Computed values

reaction Ru(cymene)(chd)* → Ru(cyclo[C(C(CH3)2)CHCHC(CH3)CHCH])(chd)* + H* on Ru(0001) precovered with 3.8 NH per nm², 1.59 nm² cell, chd: 1,3-cyclohexadiene, cymene: p-cymene by r²SCAN+rVV10//rev-vdW-DF2 (remark: the same calculation in rev-vdW-DF2 missed its lab check on clean surfaces' barriers; the barrier may be too high, as the path starts above the reactants' lowest state) => activation energy from the adsorbed reactant 0.38 eV